First-principles data

ordered YTe0.5S0.5 (P63/mmc); DFT-PBEsol; enthalpy of formation: -1.84 eV/atom